Calculations on gaseous CaBr (name: calcium monobromide) with binary-encounter-Bethe (BEB) theory on G0W0 levels//ωB97X-D3(BJ) (remark: not checked against measurements) yield a Maxwellian EII rate coefficient at kT_e = 2 eV of 2.3e-15 m³/s, a Maxwellian EII rate coefficient at kT_e = 3 eV of 9.6e-15 m³/s, a Maxwellian EII rate coefficient at kT_e = 5 eV of 3.6e-14 m³/s and a Maxwellian EII rate coefficient at kT_e = 10 eV of 1.1e-13 m³/s.

Calculations on the band of the Ga-O stretch of OH bonded to Ga (one mode per cell) at the reacting site before the step O-SiH2(NEt2)* + H2O → O-SiH2(OH)* + HNEt2 (earlier: SiH2(NEt2)2 binds at O-H and loses NEt2 as HNEt2) on amorphous InGaZnO4 with a surface OH density of 6.9 nm⁻² (1.2 nm² cell) with rev-vdW-DF2 (remark: one small patch, and a learned potential made the glass) yield an average length of the stretching bonds of 1.841 Å.

With r2SCAN+rVV10 with HSE06 band edges, we obtain for Co on Cd's site in Mg3CdTe4 [P-43m] (an ordered alloy) (remark: a charge may not be stable; this method missed its lab check) a maximum stable charge state, q_max of 1 e.

Calculations on the etch step (*Ge)GeF3 + *Ge-F → *Ge + *Ge + GeF4(g) (GeF4 leaving, with a neighbour's F; once the site has reacted with 2 F2) on (110)-oriented germanium in which every top surface atom carries one F atom (1.36 nm² cell) with rev-vdW-DF2//r2SCAN+rVV10 (remark: r2SCAN+rVV10 missed its lab check on desorption; may include the relief of strain in an etched pit; other bonds change too) yield a reaction energy E_rxn with the separated products as the final state of 0.27 eV.

With r2SCAN+rVV10 on r2SCAN geometries, we obtain for the recoil ejection of Si from the surface of rearranged form of bare β-Si3N4(0001) (kick 50° from the outward normal at a random open azimuth to the Si atom, which has 3 Si-N bonds to the surface and lies 0.66 Å below the highest atom, 1.50 nm² cell at 0 K) (remark: not checked against measurements) an energy to remove a neutral Si atom to infinity without relaxation of 13.30 eV.

With ωB97M-V/SMD//B3LYP-D4, we obtain for the aqueous cleavage of the Ge-Si bond of Ge(OH)F2-SiH3 (a cluster model of SiGe) by HF (3 further explicit waters, etchant at 1 mol/L, associative path) (remark: this method missed its lab check; the change with temperature is unreliable; ωB97M-V's barriers for Ge and SiGe are far above those from measured etch rates) a Gibbs free energy barrier at 80 °C (largest rise from the reactants or any preceding minimum) of 203.6 kJ/mol and a log10 of the reaction rate per bond in 1/s from the Eyring equation at 80 °C with 1 M etchant of -17.2.

With LAK + Landauer transport, we obtain for nickel replacing ruthenium at a Σ9 (221)/[1-10] symmetrical tilt grain boundary in RuAl with the CsCl structure (1.25 solute atoms per nm²) (remark: the same calculation in r2SCAN missed its lab check on pure metals' clean boundaries; the solute hardly binds there; the solute's site lies off the boundary plane; may not be converged) a solute-induced increase in specific grain boundary resistance of 0.116 fΩ m², a specific resistance of 1.02 fΩ m², a mean reflection coefficient for electrons of 58.3 % and an area-normalised Landauer conductance, G/A of 0.5738 ×10¹⁵ S/m².

Calculations on the gas-phase dissociative electron attachment e⁻ + MgCp(SMe) → Mg(SMe) + Cp⁻ with CCSD(T)//ωB97X-D3(BJ) (remark: not checked against measurements) yield a thermodynamic threshold (T = 0 K) of 1.84 eV.

Calculations on Rh on Ti's site in tetragonal PbTiO3 [P4mm] with DD-RSH-CAM (remark: less sure for a partly filled d or f shell; a charge may not be stable) yield a (+3/+1) charge transition level above the VBM of 0.15 eV and a (+3/+1) charge transition level below the CBM of 3.71 eV.

Calculations on a single Re adatom on bare AlN(10-10) with transition-state theory on PBEsol with r2SCAN+rVV10's prefactor (remark: the same calculation in r2SCAN+rVV10 missed its lab check on barriers; assumes that the spin changes freely along the path; functionals disagree on its spin) yield a k_hop per path along the easiest direction (T = 25 °C) of 120 s⁻¹, a k_hop per path along the easiest direction (T = 100 °C) of 14000 s⁻¹, a k_hop per path along the easiest direction (T = 250 °C) of 3.1e+06 s⁻¹ and a k_hop per path along the easiest direction (T = 400 °C) of 6.1e+07 s⁻¹.

With RPBE, we obtain for a regular bond between Si and O near the interface of HfO2/SiO2/Si(110) (1.0 Å into the amorphous SiO2 from interface 1, the upper (110) face of Si against SiO2, total charge 0, reaction: among the atoms of Si-O + H2O, a step that breaks O-H and forms O-H, O-Hf and Si-O) (remark: one path at one site in one model; a more direct path may be much lower; may include a change elsewhere in the stack; not checked against measurements) a ΔE‡ (forward) of 0.70 eV and an E_a,rev of 0.31 eV.

With PBEsol on HSE06 geometries, we obtain for Mg replacing Ti adjacent to H in an interstitial position in antiferrodistortive strontium titanium oxide (charge 0, spin 1/2, about C1 symmetry, nucleus: Mg with 6 O at 1.96 to 2.09 Å and 1 H at 2.00 Å, part of the defect, 2.05 Å from the atom with the most spin) (remark: this charge is never the stable one; some of the distortion may be the host's own) a ²⁵Mg nuclear quadrupole coupling constant of -0.67 MHz and a Voronoi spin population of the atom of -0.003 electrons.

With DD-r2SCAN, we obtain for Ga replacing Si adjacent to P replacing Si in quartz (silicon dioxide) [P3_221, #154] (in its lowest form at each charge) (remark: not checked against measurements) a defect relaxation volume for q = 0 of 1.2 Å3, a rate of change of formation energy with (001) in-plane biaxial tensile strain at charge 0 of -8 meV/%, a lowest slope of formation energy vs. tensile strain among defect orientations, uniaxial stress along [100], charge 0 of -28 meV/% and a highest slope of formation energy vs. tensile strain among defect orientations, uniaxial stress along [100], charge 0 of 27 meV/%.

Calculations on interstitial O near the Si2N2O/Si(001) interface (3.8 Å into the Si from interface 2, bonded to 2 Si at charge 0) with DFT-r2SCAN (remark: one site in one model; shallow levels aren't counted) yield a single stable charge state over the full range of E_F in the Si gap of 0.00 e.

With DFT-r2SCAN, we obtain for an O atom (bonded to 4 In; 2.76 Å from the defect) (the lower in shift of 2 such) at an O vacancy (charge +2; the missing O was bonded to 4 In; nearest metals In at 2.3 Å, In at 2.4 Å, In at 2.5 Å, In at 2.8 Å and Zn at 3.4 Å) in amorphous In-Zn-O with In:Zn = 2:1 (remark: not checked against measurements; a learned potential made the glass; without the cell's charged background, about 0.2 eV higher per unit of positive charge; with the core hole its sign may differ) an O 1s binding energy shift in the initial-state approximation, relative to the O mean in the pristine film of 0.08 eV and an O 1s binding energy shift without final-state effects, relative to the same atom in the absence of the defect of 0.35 eV.

With RPBE, we obtain for an adsorbed Mn monomer on compressively strained Ru(0001) (3%, biaxial) (remark: the same calculation in r2SCAN+rVV10 missed its lab check on metal adatoms) an E_ad, free-atom reference (negative for exothermic adsorption) of -2.967 eV.

Calculations on α-PbO2-type TiO2 with 1 La for Ti and 1 Sb for Ti in 16 formula units (lowest arrangement found, stress-free) with DFT (LDA) (remark: the same calculation in r2SCAN+rVV10 missed its lab check; the rutile cell is partly reconstructed; the rutile cell can't hold a distortion that may lower it; the α-PbO2-type cell is partly reconstructed; these methods wrongly put other TiO2 phases below rutile; the α-PbO2-type cell's phonons weren't tested) yield a ΔE_tot w.r.t. the rutile-type phase of -62.9 meV per formula unit.

With DFT-HSE06, we obtain for P replacing Si adjacent to a Si vacancy in 3C-carborundum [F-43m, #216] (3C polytype, charge 0, spin 3/2, about Cs symmetry, nucleus: Si with 4 C at 1.83 to 1.92 Å, 4.91 Å from the atom with the most spin, mean of 2 alike) (remark: the isotropic part lacks core polarization) a weakest principal silicon-29 hyperfine coupling of 9.73 MHz, a median-magnitude eigenvalue of A(²⁹Si) of 10.1 MHz and a largest-magnitude principal component of A(²⁹Si) of 10.5 MHz.

With RPBE//rev-vdW-DF2, we obtain for Ir(EtCp)(cod) adsorbed on Ir(211) precovered with 7.7 CO per nm² (1.82 nm² cell, cod: 1,5-cyclooctadiene) (remark: the same calculation in rev-vdW-DF2 missed its lab check on clean surfaces; an adsorbate's ring lies on the surface, and has nearly left its metal; it binds differently on the clean surface) a ΔE_ads relative to the clean surface (positive = weaker adsorption) of 1.39 eV.

With HSE06 ΔSCF on r2SCAN+rVV10 geometries, we obtain for a Hf atom (in C6H18HfN3; bonded to 3 N, and to 2 N of the surface) of the adsorbed product of the step N-H* + Hf(NMe2)4 → N-Hf(NMe2)3* + HNMe2 on (10-10) surface of GaN with one NH2 group bound to each outermost gallium atom and one hydrogen atom to each outermost nitrogen atom (coverage 1.01 per nm²) (remark: its lab check passed, but had no case like this; its calibration, in a metal, may not carry over; the product may have lower forms; less sure for a transition metal in a compound) an E_B(Hf 4f7/2) (adsorbate-free surface E_vac = 0, calibrated to one experimental line) of 19.04 eV.

Calculations on ZrO2:Be (Pca2₁, 3.12% cation-site substitution, 1.56% of O sites vacant for charge balance) ((001) film at +2% biaxial strain, one quasi-random Zr31BeO63 cell, lowest unconstrained path found for polarization reversal in 32 formula units) with HSE06 on r2SCAN+rVV10 geometries (remark: the saddle is unconfirmed) yield a theoretical band gap (at the transition state) of 5.6 eV.

With DFT-HSE06, we obtain for K replacing Nb in ζ-niobia a maximum stable charge state, q_max of 4 e and a lowest stable charge state of -4 e.

Calculations on an O atom (bonded to 3 Ga; 1.42 Å from the defect) at an O vacancy (charge +2; the missing O was bonded to 3 Ga; nearest metals Ga at 1.6 Å, Ga at 2.2 Å, Ga at 2.6 Å, Ga at 3.3 Å and Ga at 3.4 Å) in amorphous Ga-Zn-O with Ga:Zn = 5:1 with DFT-r2SCAN (remark: not checked against measurements; a learned potential made the glass; includes a lasting rearrangement of the glass; without the cell's charged background, about 0.2 eV higher per unit of positive charge; with the core hole its sign may differ) yield an O 1s binding energy shift in the initial-state approximation, relative to the O mean in the pristine film of -0.16 eV and an O 1s binding energy shift without final-state effects, relative to the same atom in the absence of the defect of 0.11 eV.

Calculations on F replacing O adjacent to a Mg vacancy in magnesia (MgO) (charge +2, spin 3/2, about C2v symmetry, nucleus: F with 5 Mg at 2.09 to 2.18 Å, part of the defect, 3.05 Å from the atom with the most spin) with DD-PBE0 on HSE06 geometries (remark: HSE06, which gave the structure, may spread the hole too far) yield a ¹⁹F isotropic hyperfine interaction A_iso of -4.55 MHz, a ¹⁹F axial hyperfine parameter (A∥ − a_iso)/2 of -1.42 MHz and a Voronoi spin population of the atom of 0.000 electrons.